[r2SCANh] CuFeBr2I2 (C2) (remark: not the ground state): calculated max. energy gap near E_F = 1.327 eV, calculated electronic gap between occupied and empty levels = 1.327 eV, largest on-site spin moment = 3.840 Bohr magnetons
[r2SCAN+rVV10] BaMgAg2V2O8 (No. 147): calculated max. energy gap near E_F = 3.229 eV, calculated electronic gap between occupied and empty levels = 3.229 eV
[v2-sregTM] GdTl9Te6 (gadolinium thallium telluride) (No. 87): calculated max. energy gap near E_F = 0.404 eV, calculated electronic gap between occupied and empty levels = 0.404 eV
[PBEsol] Ga2Al3N2P3 (No. 1), neutral Ga vacancy (next to 3 N and 1 P), 30-atom cell: calculated max. energy gap near E_F = 0.306 eV, calculated electronic gap between occupied and empty levels = 0.000 eV